According to DFT-PBE, LuCuNBr (P3m1, #156) has an electron effective mass m* of 0.35 m_0. According to GFN1-xTB (tight binding), brookite TiO2 (Pbca) (remark: doubtful) has an electron effective mass m* of 2.81 m_0. In the lab, TiO2 (anatase, I41/amd) shows an electron mass of 1 m_e (smallest effective mass, slightly oxygen-deficient). According to DFT-r2SCAN, In2GaAlS6 (P-6m2, #187) (at a pressure of 1.5 GPa) has an electron effective mass m* of 0.16 m_0. According to DFT-PBE, Pb6S5Se (P-6m2, #187) has an electron effective mass m* of 0.29 m_0.